Computed values

- PtSn4 (Ccce), (001) surface, 12.8 Å film: PBEsol specific surface energy 0.8 J/m^2
- Hf4Se3STe4, 2D sheet: PBE mean NN distance 2.709 Å, thickness between the outermost atoms 3.376 Å, lattice parameter a 7.686 Å, average nearest-neighbor distance around Se (CN = 3) 2.681 Å, average nearest-neighbor distance around S (CN = 3) 2.541 Å
- YSc2Ga2N5 (R-3m, #166), neutral H interstitial (H_i), 30-atom simulation cell, with respect to the elemental phases: SevenNet-0 (machine-learned potential) ΔEf 0.5 eV
- SnSi7C6Ge2 (Pm, #6), neutral antisite Sn on the Si sublattice (SnSi) (site 7 of 7), 32-atom simulation cell, with respect to the elemental phases: LDA (remark: doubtful: it includes the strain energy of another functional's geometry) ΔEf 2.0 eV
- CdCuS2 (P3m1), (11-20) surface, 7.6 Å film: PBE computed band gap Eg 0.0 eV
- GeSi5N8 (Pm), neutral N vacancy (site 8 of 8), 28-atom cell, from the pure elements: PET-OMat-S (machine-learned potential) ΔEf 5.0 eV
- PrSbTe (P4/nmm, #129): MACE-MPA-0 (machine-learned potential) formation enthalpy -1.2 eV atom⁻¹
- BeZn2S2Se (Imm2, #44), (010) surface, 11.1 Å slab: PBE VBM depth below vacuum 5.8 eV
- B2NP (R3m, #160), (11-20) surface, 7.2 Å slab: HSE06 computed band gap Eg 1.2 eV
- YScInN3 (P3m1, #156), substitutional La impurity at the Y site (LaY) (site 1 of 2), 1 out of 6: LDA computed largest eigenvalue gap in the neighborhood of the Fermi level 0.858 eV, computed occupied-unoccupied gap 0.858 eV
- In4P3As (P1, #1), substitutional Sn impurity at the In site (SnIn) (site 1 of 4), 1 out of 16: PBEsol lattice parameter a 4.193 Å, cell parameter along the b axis 7.309 Å, unit cell dimension c 7.291 Å, average distance from the dopant site to its 4 nearest neighbors 2.601 Å, relative change in mean atomic volume 1.055 %
- Pb2TeS (R-3m, #166), (11-20) surface, 8.7 Å slab: HSE06 electron affinity 3.3 eV
- Cd2PCl (P3m1, #156): PBE formation enthalpy -0.4 eV atom⁻¹
- HfTi2C3 (P-3m1, #164): PBE computed band gap Eg 0.0 eV
- Ta3NbC4 (P4/mmm, #123), (110) surface, 4.5 Å slab: PBE specific surface energy 1.7 J/m^2
- In4SbAs3 (P-43m, #215), substitutional Sn impurity at the Sb site (SnSb), 1 out of 4: PBEsol computed occupied-unoccupied gap 0.000 eV
- beta-trisilicon tetranitride (P6_3/m, #176), (0001) surface, 5.8 Å slab: LDA (remark: doubtful: it includes the strain energy of another functional's geometry) specific surface energy 3.0 J/m^2 [measured: Si3N4 (phase not stated): mean surface energy = 1.8 J/m² (clean powder surface)]
- calcite-type AlBO3 (#167), substitutional Zn impurity at the B site, substitution level 1/8: WC total spin moment ms of the cell 1 Bohr magnetons, largest single-site spin moment (m_max) 0.124 Bohr magnetons
- HfSiC2 (R3m, #160), substitutional P impurity at the C site (PC) (next to 1 Hf and 3 Si), 1 out of 14: LDA lattice parameter a 3.294 Å, unit cell dimension c 16.83 Å, average distance from the dopant site to its 4 nearest neighbors 2.355 Å, relative change in mean atomic volume 3.484 %
- HfRe2 (P6_3/mmc, #194), neutral Re vacancy (VRe) (site 1 of 2), 36-atom host supercell: PBEsol N(E) within ~0.4 eV of EF 0.849 states/eV per atom
- Ga5Al3Se8 (P3m1, #156): PBE+D3(BJ) lattice parameter a 3.762 Å, unit cell dimension c 32.12 Å
- YLuSe2F2 (R-3m, #166): PET-MAD-S 1.6 (machine-learned potential) mean atomic volume 20 Å³/atom
- Co2AgCu2 (C2/m, #12), (001) surface, 4.3 Å slab: RPBE (remark: doubtful: it includes the strain energy of another functional's geometry) specific surface energy 2.2 J/m^2
- Cu2In2STe2Se (P1, #1): PET-MAD-S 1.6 (machine-learned potential) E_mix (ref. Cu2In2SSe3 and Cu2In2STe3, both C2) 3.128 meV/atom